| Formula | Symmetry | Functional | Remark | Result |
|---|---|---|---|---|
| Co2Se2BrCl | Pmm2, No. 25 | r2SCAN+rVV10 | the magnetic order is undecided | site magnetic moment (max.) 0.13 μ_B; μ_0M 0.00 T; absolute value of the spin polarization at E_F 53 %; lowest energy among non-FM spin configurations, referenced to FM 2 meV per magnetic atom |
| KMo2Cl3F4 | C2 | r2SCAN | - | D_calc 3.44 g/cm3; cohesive energy of the solid 4.08 eV/atom |
| Pb3S2I2 | C2/m | rev-vdW-DF2 | - | D_calc 6.46 g/cm3; energy above the convex hull of competing phases 27 meV atom⁻¹ |
| Lu2CuBeO5 | P4/nmm, No. 129 | PBE | - | net magnetic moment μ 0.0 μ_B/atom |